{"compound": "orthorhombic NiIn12V3O28", "space_group": "Imm2", "method": "r2SCAN", "remark": "the magnetic order is undecided", "magnetic moment [μB/atom]": 0.02}
{"compound": "rhombohedral Dy5Hf3N8", "space_group": "R-3m", "method": "r2SCAN", "remark": "4f moments left out", "magnetic moment [μB/atom]": 0.00}
{"compound": "monoclinic IrBi2", "space_group": "P21/c", "method": "r2SCAN+rVV10", "magnetic moment [μB/atom]": 0.00}
{"compound": "tetragonal ThAlGe", "space_group": "I41md", "method": "r2SCAN", "magnetic moment [μB/atom]": 0.00}
{"compound": "BiSb3", "space_group": "R-3m", "method": "r2SCAN+rVV10", "magnetic moment [μB/atom]": 0.00}
{"compound": "monoclinic Hf12Sn3IrO32", "space_group": "C2", "method": "r2SCAN", "remark": "the magnetic order is undecided", "magnetic moment [μB/atom]": 0.02}
{"compound": "hexagonal Er4P3I", "space_group": "P63/mmc", "method": "r2SCAN", "remark": "4f moments left out", "magnetic moment [μB/atom]": 0.00}
{"compound": "hexagonal Zr5GaSn3", "space_group": "P63/mcm", "method": "r2SCAN", "magnetic moment [μB/atom]": 0.00}